Q: What does DFT-r2SCAN give for an O atom (bonded to 1 In and 2 Ga; 3.25 Å from the defect) at an O vacancy with one H 2.1 Å away (charge -1; as H on metal; the missing O was bonded to 2 In and 1 Ga; the metals nearest to the vacant site are Ga at 1.5 Å, In at 1.7 Å, In at 2.3 Å, Ga at 3.8 Å and In at 3.9 Å) in amorphous In-Ga-Zn-O (In:Ga:Zn = 2:1:1) (remark: not checked against measurements; a learned potential made the glass; metals trap two of the electrons, and in HSE06 such forms are almost never as stable as charge +1; without the cell's charged background, about 0.2 eV higher per unit of positive charge; with the core hole its sign may differ)?
A: The initial-state O 1s core-level binding energy shift relative to the O average in the defect-free film is -0.44 eV and the ΔEB(O 1s, initial state) with respect to the same site in the defect-free cell is -0.11 eV.

Q: What does DFT-r2SCAN give for an O atom (bonded to 2 Ga and 1 Zn; 3.20 Å from the defect) (the higher in shift of 2 such) at an O vacancy (charge 0; the missing O was bonded to 2 Ga and 1 Zn; nearest metals Zn at 1.6 Å, Ga at 1.7 Å, Ga at 1.7 Å, Ga at 3.2 Å and Ga at 3.7 Å) in amorphous gallium-zinc oxide (5:1 Ga:Zn) (remark: not checked against measurements; a learned potential made the glass; with the core hole its sign may differ)?
A: The initial-state O 1s core-level binding energy shift relative to the O average in the defect-free film is -0.13 eV and the ΔEB(O 1s, initial state) with respect to the same site in the defect-free cell is 0.19 eV.

Task: estimate the DFT-r2SCAN result for an O atom (neighbours Zn at 1.98 Å (which has 4 O), In at 2.17 Å (5 O), In at 2.21 Å (6 O), In at 2.32 Å (6 O); 2.87 Å from the defect) at interstitial H (charge -1; as H on metal; nearest metals In at 1.8 Å, Zn at 2.2 Å, Zn at 2.5 Å, In at 2.7 Å and In at 3.0 Å) in amorphous indium-zinc oxide (2:1 In:Zn) (remark: not checked against measurements; a learned potential made the glass; usually not the lowest form at this charge; includes a lasting rearrangement of the glass; without the cell's charged background, about 0.2 eV higher per unit of positive charge; with the core hole its sign may differ).
Answer: initial-state O 1s core-level binding energy shift relative to the O average in the defect-free film 0.01 eV and ΔEB(O 1s, initial state) with respect to the same site in the defect-free cell 0.45 eV

Q: What does DFT-r2SCAN give for an O atom (bonded to 2 Ga and 1 Zn; 2.78 Å from the defect) at an O vacancy holding one H (charge -1; as H on metal; the missing O was bonded to 2 Ga and 1 Zn; nearest metals Ga at 1.4 Å, Ga at 2.0 Å, Zn at 2.0 Å, Ga at 3.3 Å and Ga at 3.5 Å) in amorphous gallium-zinc oxide (1:1 Ga:Zn) (remark: not checked against measurements; a learned potential made the glass; metals trap two of the electrons; includes a lasting rearrangement of the glass; without the cell's charged background, about 0.2 eV higher per unit of positive charge; with the core hole its sign may differ)?
A: The initial-state O 1s core-level binding energy shift relative to the O average in the defect-free film is 0.19 eV and the ΔEB(O 1s, initial state) with respect to the same site in the defect-free cell is 0.10 eV.

Task: estimate the DFT-r2SCAN result for an O atom (bonded to 3 Ga; 3.97 Å from the defect) at interstitial H (charge +1; as a hydroxyl; nearest metals Ga at 2.5 Å, Zn at 2.5 Å, Zn at 2.8 Å, Ga at 3.0 Å and Zn at 3.3 Å) in amorphous gallium-zinc oxide (1:2 Ga:Zn) (remark: not checked against measurements; a learned potential made the glass; includes a lasting rearrangement of the glass; without the cell's charged background, about 0.2 eV higher per unit of positive charge; with the core hole its sign may differ).
Answer: initial-state O 1s core-level binding energy shift relative to the O average in the defect-free film 0.35 eV and ΔEB(O 1s, initial state) with respect to the same site in the defect-free cell 0.02 eV

Q: What does DFT-r2SCAN give for an O atom (bonded to 3 In and 1 Ga; 3.49 Å from the defect) at interstitial H (charge -1; as a hydroxyl; nearest metals Ga at 2.3 Å, Ga at 2.6 Å, In at 2.6 Å, Ga at 2.6 Å and In at 2.7 Å) in amorphous In-Ga oxide (In:Ga = 1:1) (remark: not checked against measurements; a learned potential made the glass; metals trap two of the electrons, and in HSE06 such forms are almost never as stable as charge +1; includes a lasting rearrangement of the glass; without the cell's charged background, about 0.2 eV higher per unit of positive charge; with the core hole its sign may differ)?
A: The initial-state O 1s core-level binding energy shift relative to the O average in the defect-free film is -0.20 eV and the ΔEB(O 1s, initial state) with respect to the same site in the defect-free cell is 0.34 eV.

Task: estimate the DFT-r2SCAN result for an O atom (bonded to 1 In, 1 Ga and 2 Zn; 3.76 Å from the defect) at an O vacancy holding one H (charge +1; as H on metal; the missing O was bonded to 1 In and 2 Zn; nearest metals Zn at 1.9 Å, In at 1.9 Å, Zn at 1.9 Å, Ga at 3.5 Å and Ga at 3.7 Å) in amorphous In-Ga-Zn-O (In:Ga:Zn = 1:2:1) (remark: not checked against measurements; a learned potential made the glass; includes a lasting rearrangement of the glass; without the cell's charged background, about 0.2 eV higher per unit of positive charge; with the core hole its sign may differ).
Answer: initial-state O 1s core-level binding energy shift relative to the O average in the defect-free film 0.47 eV and ΔEB(O 1s, initial state) with respect to the same site in the defect-free cell 0.28 eV

Task: estimate the DFT-r2SCAN result for an O atom (bonded to 1 Ga and 2 Zn; 3.76 Å from the defect) at an O vacancy holding one H (charge +1; as H on metal; the missing O was bonded to 1 Ga and 3 Zn; nearest metals Zn at 1.9 Å, Ga at 2.0 Å, Zn at 2.0 Å, Zn at 2.4 Å and Zn at 3.1 Å) in amorphous gallium-zinc oxide (1:5 Ga:Zn) (remark: not checked against measurements; a learned potential made the glass; without the cell's charged background, about 0.2 eV higher per unit of positive charge; with the core hole its sign may differ).
Answer: initial-state O 1s core-level binding energy shift relative to the O average in the defect-free film -0.11 eV and ΔEB(O 1s, initial state) with respect to the same site in the defect-free cell 0.26 eV

Q: What does DFT-r2SCAN give for an O atom (bonded to 3 In and 1 Zn; 2.94 Å from the defect) at an O vacancy (charge 0; the missing O was bonded to 5 Zn; nearest metals Zn at 1.7 Å, Zn at 1.8 Å, Zn at 2.0 Å, Zn at 2.1 Å and Zn at 2.5 Å) in amorphous In-Zn oxide (In:Zn = 1:2) (remark: not checked against measurements; a learned potential made the glass; it may ionize in a larger cell; with the core hole its sign may differ)?
A: The initial-state O 1s core-level binding energy shift relative to the O average in the defect-free film is 0.11 eV and the ΔEB(O 1s, initial state) with respect to the same site in the defect-free cell is -0.13 eV.

Task: estimate the DFT-r2SCAN result for an O atom (bonded to 1 In and 2 Ga; 3.84 Å from the defect) at an O vacancy (charge +2; the missing O was bonded to 2 Ga and 1 Zn; nearest metals Ga at 1.9 Å, Zn at 2.1 Å, Ga at 2.6 Å, Ga at 3.4 Å and Ga at 3.4 Å) in amorphous In-Ga-Zn-O (In:Ga:Zn = 1:4:1) (remark: not checked against measurements; a learned potential made the glass; includes a lasting rearrangement of the glass; without the cell's charged background, about 0.2 eV higher per unit of positive charge; with the core hole its sign may differ).
Answer: initial-state O 1s core-level binding energy shift relative to the O average in the defect-free film -0.28 eV and ΔEB(O 1s, initial state) with respect to the same site in the defect-free cell 0.01 eV

Q: What does DFT-r2SCAN give for an O atom (bonded to 3 Ga; 3.04 Å from the defect) at interstitial H (charge -1; as a hydroxyl; nearest metals Ga at 2.2 Å, In at 2.6 Å, Ga at 2.8 Å, Ga at 2.8 Å and Ga at 3.1 Å) in amorphous indium-gallium oxide (1:5 In:Ga) (remark: not checked against measurements; a learned potential made the glass; metals trap two of the electrons, and in HSE06 such forms are almost never as stable as charge +1; includes a lasting rearrangement of the glass; without the cell's charged background, about 0.2 eV higher per unit of positive charge; with the core hole its sign may differ)?
A: The initial-state O 1s core-level binding energy shift relative to the O average in the defect-free film is -0.59 eV and the ΔEB(O 1s, initial state) with respect to the same site in the defect-free cell is -0.48 eV.

Q: What does DFT-r2SCAN give for an O atom (bonded to 3 Ga; 3.15 Å from the defect) at an O vacancy (charge 0; the missing O was bonded to 2 In and 1 Ga; nearest metals In at 1.8 Å, Ga at 1.8 Å, In at 2.5 Å, Ga at 3.6 Å and Ga at 3.6 Å) in amorphous In-Ga oxide (In:Ga = 1:2) (remark: not checked against measurements; a learned potential made the glass; with the core hole its sign may differ)?
A: The initial-state O 1s core-level binding energy shift relative to the O average in the defect-free film is 0.04 eV and the ΔEB(O 1s, initial state) with respect to the same site in the defect-free cell is 0.01 eV.